DFT results

| Crystal | System | Functional | Remark | Result |
|---|---|---|---|---|
| a-InGaO (In:Ga = 1:1) | O atom (neighbours Ga at 1.82 Å (which has 4 O), Ga at 1.86 Å (4 O), In at 2.15 Å (6 O)), defect-free, melt-quenched sample 5, broadened by 1 eV, energy scale aligned to the experimental peak of ZnO | r²SCAN with a full core hole | such values missed their lab check; a learned potential made the glass | oxygen K-edge XAS onset (0.25 Mb cross-section threshold) 532.46 eV; center of gravity of the O K-edge absorption from 528 to 548 eV 538.82 eV; photon energy of the 1st of 3 absorption maxima at the oxygen K edge 534.3 eV; energy position of oxygen K-edge XANES peak 2 of 3 536.2 eV; O K-edge XANES peak position (peak 3 of 3) 539.1 eV |
| amorphous In-Ga oxide (In:Ga = 1:2) | Ga atom (bonded to 5 O; 2.70 Å from the defect) at an O vacancy holding two H (charge 0; as two H on metals; the missing O was bonded to 3 Ga; nearest metals Ga at 1.9 Å, Ga at 2.3 Å, Ga at 2.4 Å, Ga at 2.9 Å and Ga at 3.0 Å) | r2SCAN meta-GGA | not checked against measurements; a learned potential made the glass; with the core hole its sign may differ | initial-state Ga 1s core-level shift (CLS) from the mean Ga binding energy in the defect-free film 0.19 eV; initial-state gallium 1s core-electron binding energy minus that of the same atom without the defect -0.10 eV |